{"formula": "In2GaAlAs4", "sg": "#6", "case": "point defect P_{As} (next to 1 Ga and 3 In), substitution level 1/16", "xc": "MACE-MPA-0+D3(BJ) (machine-learned potential)", "substitution energy E_sub [eV]": -0.2}
{"formula": "Y2PtSi", "sg": "#38", "case": "point defect v_{Si}^×, supercell size: 24 atoms", "xc": "PBEsol", "density of electronic states g(E) within roughly 0.4 eV on either side of the Fermi level [states/eV per atom]": 0.620}
{"formula": "WFe3", "sg": "#221", "xc": "PBEsol", "magnetization M [μ_B/atom]": 0.5}
{"formula": "VFe2Pd6", "sg": "#69", "xc": "PBEsol", "remark": "doubtful", "atomic volume [Å³ per atom]": 14}
{"formula": "YbHg2", "case": "(11-20) film, about 10 Å thick, with Mg for the outermost Hg", "xc": "r2SCAN", "remark": "doubtful", "density of electronic states g(E) within roughly 0.2 eV on either side of the Fermi level [states/eV per atom]": 0.742}
{"formula": "LaY2Fe8Ni", "sg": "R3m", "xc": "PBEsol", "atomic volume [Å³ per atom]": 15}
{"formula": "CsLiCu2Br4", "sg": "#23", "xc": "HSE06", "a-axis length [Å]": 6.750, "unit-cell edge length c [Å]": 9.360, "density [g/cc]": 3.550, "mean nearest-neighbor separation [Å]": 2.498, "average distance between Cu and its 3 nearest neighbours [Å]": 2.416}
{"formula": "plutonium(III) oxysulfide", "sg": "#164", "case": "point defect P_{S}, substitution level 1/6", "xc": "PBEsol", "net spin magnetic moment per cell [μB]": 59, "maximum local spin moment [μB]": 4.181}
{"formula": "HfZrNi4", "sg": "#216", "case": "point defect Hf_{Zr}^×, 24-atom supercell, elemental reference states", "xc": "TM", "remark": "doubtful: it includes the strain energy of another functional's geometry", "energy of formation [eV]": -0.2}
{"formula": "PtPd2Au", "sg": "#12", "xc": "EAM (force field)", "bulk modulus K [GPa]": 203}
{"formula": "Al2Cu", "sg": "#11", "case": "(010) face, 5.6-Å-thick slab", "xc": "r2SCAN", "mean nearest-neighbor separation [Å]": 2.436, "separation of the film's two opposite outermost atomic planes [Å]": 4.440, "shortest interatomic distance [Å]": 2.394}
{"formula": "TaWMo2P4", "sg": "#156", "case": "(11-20) face, 6.4-Å-thick slab", "xc": "PBEsol", "density of electronic states g(E) within roughly 0.2 eV on either side of the Fermi level [states/eV per atom]": 0.843}
{"formula": "Al3AsSb2", "sg": "#119", "case": "point defect v_{Sb}^×, 54-atom supercell, elemental reference states", "xc": "MACE-MPA-0 (machine-learned potential)", "energy of formation [eV]": 2.8}
{"formula": "Ba2OHI", "sg": "C2/m", "case": "(100) surface, 12.2 Å film", "xc": "LDA", "electron affinity χ [eV]": 1.8}
{"formula": "MgBeGe2P4", "sg": "#5", "xc": "GW (G0W0 from r2SCAN)", "50th-percentile optical transition energy [eV]": 5.384}
{"formula": "AgGaP2S6", "sg": "#5", "case": "sheet, 2L", "xc": "LDA", "electron affinity χ [eV]": 4.8}